First-principles data

RhHf2Ge2 (#127) by r²SCAN -> ε_2 at 0.5 eV excluding the intraband (Drude) term 10, ε_2 at 0.75 eV excluding the intraband (Drude) term 24, ε_2 at 1 eV excluding the intraband (Drude) term 24, ε_2 at 1.25 eV excluding the intraband (Drude) term 24, ε_2 at 1.5 eV excluding the intraband (Drude) term 20, ε_2 at 2 eV excluding the intraband (Drude) term 18
Ca4SeS3 (#13) by r²SCAN -> second-order elastic constant C46 9.2 GPa
ZnCoY2C (#123) by r²SCAN (remark: metallic, and in good metals electrons carry most of the heat) -> electronic thermal conductivity from the Wiedemann–Franz law at 300 K 25 W m-1 K-1, B/G ratio 1.67, P-wave velocity V_P 5.56 km s⁻¹, v_t 3.21 km s⁻¹, mean acoustic wave velocity 3.57 km s⁻¹, Debye temp. 405 K, glass limit of κ_lat 0.97 W m-1 K-1
Mn2K3Br3Cl4 (#71) by r2SCAN+U+rVV10 -> avg. Bader vol. (K) 22.9 Å^3, avg. Bader vol. (Mn) 11.3 Å^3, avg. Bader vol. (Br) 35.7 Å^3, avg. Bader vol. (Cl) 34.5 Å^3